Simulation summary

According to PBE+U, Ba3V4O13 (space group C2/c) (remark: it relaxed far from the starting structure) has a high-frequency relative permittivity of 3.41.
According to BLYP, scheelite-type NaIO4 (space group I41/a) has a high-frequency relative permittivity of 3.03.
At the HSEsol level, Na2WO4 (space group Fd-3m) shows a high-frequency relative permittivity of 2.68.
According to revPBE+D3, TmFeO3 (space group Pnma) has a high-frequency relative permittivity of 11.6.
At the DFT-LDA level, CdCl2-type NiCl<sub>2</sub> shows a high-frequency relative permittivity of 7.68.
Experimentally, RbF (Fm-3m) has an electronic permittivity of 1.93 (NaCl structure, 290 K). At the r²SCAN0 level, rock-salt RbF (space group Fm-3m) shows a high-frequency relative permittivity of 1.97.
When CaSe (Fm-3m) is measured, the electronic permittivity is 5.04 (rock-salt). According to r²SCAN0, rock-salt CaSe (space group Fm-3m) has a high-frequency relative permittivity of 4.68.
Experiment gives KZnF3 (Pm-3m) an electronic permittivity of 2.34 (cubic perovskite). At the r2SCAN meta-GGA level, perovskite KZnF<sub>3</sub> (space group Pm-3m) (geometry from r2SCAN plus rVV10 nonlocal correlation) shows a high-frequency relative permittivity of 2.28.
At the revPBE level, beta-K<sub>2</sub>CrO<sub>4</sub> (remark: it relaxed far from the starting structure) shows a high-frequency relative permittivity of 2.43.
When Bi2S3 (Pnma) is measured, the electronic permittivity is 10.9 (orthorhombic). At the PBE0 level, bismuthinite (Bi2S3) (space group Pnma) shows a high-frequency relative permittivity of 9.73.
As measured, AlSb (F-43m) has an electronic permittivity of 10.24 (zincblende, from refractive index). At the revPBE+D3 level, AlSb shows a high-frequency relative permittivity of 11.3.
As measured, ZnTe (F-43m) has an electronic permittivity of 7.3 (cubic, 300 K). According to HSE06 hybrid DFT, ZnTe (geometry from r2SCAN plus rVV10 nonlocal correlation) (remark: on the structure from r²SCAN+rVV10) has a high-frequency relative permittivity of 7.33.
In the lab, MgS (Fm-3m) shows an electronic permittivity of 5.11 (rock-salt). According to PBE+D3, rocksalt MgS (space group Fm-3m) has a high-frequency relative permittivity of 5.42.
In the lab, FeS2 (Pa-3) shows an electronic permittivity of 19.8 (298 K). At the BLYP level, pyrite FeS2 (space group Pa-3) shows a high-frequency relative permittivity of 20.1.
According to HSE06+D3, orthorhombic PbHfO<sub>3</sub> (space group Pbam) has a high-frequency relative permittivity of 5.24.
As measured, SnO2 (P42/mnm) has an electronic permittivity of 4 (rutile, directional average). At the r²SCAN0 level, rutile SnO<sub>2</sub> shows a high-frequency relative permittivity of 3.65.
According to r2SCAN meta-GGA, layered perovskite Sr<sub>2</sub>Nb<sub>2</sub>O<sub>7</sub> (space group Cmc2<sub>1</sub>) (geometry from r2SCAN plus rVV10 nonlocal correlation) has a high-frequency relative permittivity of 4.38.
According to BLYP, orthorhombic CsPbBr3 (space group Pnma) has a high-frequency relative permittivity of 4.00.
At the BLYP level, euclase (BeAlSiO<sub>4</sub>(OH)) shows a high-frequency relative permittivity of 2.81.
According to r2SCAN meta-GGA, BaTi<sub>4</sub>O<sub>9</sub> (space group Pmmn) (geometry optimized at the r²SCAN-D4 level) has a high-frequency relative permittivity of 5.22.
In the lab, CdGeP2 (I-42d) shows an electronic permittivity of 9.85 (chalcopyrite). At the revPBE level, chalcopyrite CdGeP<sub>2</sub> (space group I-42d) shows a high-frequency relative permittivity of 12.9.
At the r2SCAN meta-GGA level, ScF3 (space group Pm-3m) (on the r2SCAN+rVV10 structure) shows a high-frequency relative permittivity of 2.12.
As measured, NaI (Fm-3m) has an electronic permittivity of 2.91 (NaCl structure, square of refractive index). According to PBE+D3, NaI (space group Fm-3m) has a high-frequency relative permittivity of 3.46.
According to r²SCAN0, Ag2Mo2O7 (space group P-1) has a high-frequency relative permittivity of 4.28.
In the lab, RbI (Fm-3m) shows an electronic permittivity of 2.59 (rocksalt, long-wavelength electronic). At the DFT (PBEsol) level, rocksalt RbI (space group Fm-3m) shows a high-frequency relative permittivity of 2.87.
At the HSE06 hybrid DFT level, orthorhombic DyFeO<sub>3</sub> shows a high-frequency relative permittivity of 4.98.
Measurements on ZnS (F-43m) find an electronic permittivity of 5 (zincblende). At the HSE06 hybrid DFT level, cubic ZnS shows a high-frequency relative permittivity of 5.13.
According to revPBE, BiMg2VO6 (space group Pnma) has a high-frequency relative permittivity of 3.85.
At the DFT (PBEsol) level, Y-211 (BaY<sub>2</sub>CuO<sub>5</sub>) shows a high-frequency relative permittivity of 6.84.
Measurements on CdTe (F-43m) find an electronic permittivity of 7.2 (optical dielectric constant). At the DFT (PBEsol) level, CdTe shows a high-frequency relative permittivity of 9.06.
In experiments on BaZrO3 (Pm-3m), the electronic permittivity is 4. According to r²SCAN+D3, cubic BaZrO3 (space group Pm-3m) has a high-frequency relative permittivity of 4.48.
Experimentally, AlN (P63mc) has an electronic permittivity of 4.6. At the DFT (PBE) level, AlN shows a high-frequency relative permittivity of 4.55.